{"formula": "rhombohedral YCs3F6", "sg": "R-3", "xc": "r²SCAN", "magnetic moment [μB/atom]": 0.00}
{"formula": "orthorhombic PbBa3S4", "sg": "Pmmm", "xc": "r2SCAN+rVV10", "magnetic moment [μB/atom]": 0.00}
{"formula": "monoclinic LuO2H2Cl", "sg": "P2_1/m", "xc": "r2SCAN+D4", "magnetic moment [μB/atom]": 0.00}
{"formula": "cubic AuCs2Br", "sg": "Fm-3m", "xc": "GGA-PBE", "magnetic moment [μB/atom]": 0.00}
{"formula": "monoclinic Mo2Ce2C3", "sg": "C2/m", "xc": "r²SCAN", "magnetic moment [μB/atom]": 0.00}
{"formula": "α-Na2CO3", "xc": "r²SCAN", "magnetic moment [μB/atom]": 0.00}
{"formula": "cubic Au3Ho3Sb4", "sg": "I-43d", "xc": "GGA-PBE", "remark": "4f moments left out", "magnetic moment [μB/atom]": 0.00}
{"formula": "Lu5Cr3O12", "sg": "P21/c", "xc": "r2SCAN+U", "magnetic moment [μB/atom]": 0.00}
{"formula": "LiBaBr3", "sg": "Cmcm", "xc": "HSEsol", "magnetic moment [μB/atom]": 0.00}
{"formula": "orthorhombic Fe2LaH7", "sg": "Pmma", "xc": "r²SCAN", "magnetic moment [μB/atom]": 0.04}
{"formula": "orthorhombic BeCa2P2", "sg": "Pnma", "xc": "r2SCAN+rVV10", "magnetic moment [μB/atom]": 0.00}
{"formula": "monoclinic K3As11", "sg": "C2", "xc": "r²SCAN", "magnetic moment [μB/atom]": 0.00}
{"formula": "tetragonal InCu2TlS4", "sg": "I-4", "xc": "r²SCAN", "magnetic moment [μB/atom]": 0.00}
{"formula": "monoclinic Nb4Na2O11", "sg": "C2/m", "xc": "r²SCAN", "magnetic moment [μB/atom]": 0.00}
{"formula": "orthorhombic AlRuZr", "sg": "Cmcm", "xc": "r²SCAN", "remark": "the magnetic order is undecided", "magnetic moment [μB/atom]": 0.13}
{"formula": "rhombohedral HoO2H", "sg": "R3m", "xc": "r²SCAN", "remark": "4f moments left out", "magnetic moment [μB/atom]": 0.00}